We ran HSEsol on the GaCaI3 (110) surface (C2/m, No. 12) (12.9 Å slab) and found that its calculated min. direct gap is 3.843 eV.
We ran HSEsol on β-CdUO4 and found that its calculated min. direct gap is 3.973 eV.
We ran DFT (LDA) on a 2D sheet of Bi2ScSbSe6 (Cm, No. 8) (2-layer) and found that its calculated min. direct gap is 0.789 eV.
When the (100) surface of SnGe2 (C2/m) (9.0 Å film, hydrogen-capped) is calculated with DFT-HSE06, the calculated min. direct gap is 1.523 eV.
We ran HSEsol on PbClBr (Pnma, No. 62) and found that its calculated min. direct gap is 4.317 eV.
When the Zn3Cd2Se2Te3 (010) surface (Cm, No. 8) (8.6 Å slab) is calculated with DFT-HSE06, the calculated min. direct gap is 2.418 eV.
We ran DFT-PBEsol on the Ga5NAs4 (100) surface (Imm2, No. 44) (7.7 Å slab) and found that its calculated min. direct gap is 1.329 eV.
We ran r²SCAN+D3(BJ)-ATM on the ScAsS (100) surface (P4/nmm, No. 129) (7.3 Å slab) and found that its calculated min. direct gap is 0.794 eV.
We ran mTASK on In2Cs2As2O (C2/m, No. 12) and found that its calculated min. direct gap is 2.082 eV.
When the NbLuO4 (001) surface (C2/m, No. 12) (6.7 Å slab) is calculated with DFT-HSE06, the calculated min. direct gap is 5.503 eV.
We ran HISS on the Al2BaTe4 (100) surface (P4/nbm, No. 125) (16.9 Å slab) and found that its calculated min. direct gap is 2.855 eV.
We ran DFT-PBEsol on the (100) surface of InAl4As3Sb2 (C2) (9.4 Å film) and found that its calculated min. direct gap is 0.753 eV.